Calculated properties

Compound, System, Functional, Remark, Result
rhombohedral perovskite lanthanum aluminium oxide, "complex formed by a missing O atom and a missing Al atom (v_O–v_Al), ground-state configuration in each charge state", HSE06, "rough, as the host's stress is far from linear; it may have changed its form; not checked against measurements", "strain-induced shift in formation energy under -2% in-plane biaxial strain on (001), q = -1, E_F = E_VBM 16 meV"
reaction of [Ga(H2O)6]³⁺ with C3H3NS in water to yield [Ga(C3H3NS)(H2O)5]³⁺ and H2O, "ligand, in any protonation state: thiazole", r²SCAN-D4/SMD//B3LYP-D4 with 12 explicit outer waters, the same calculation in ωB97M-V/SMD missed its lab check; the method's mean absolute error on like measurements is 1.9 log units, log K for binding at 25 °C 5.6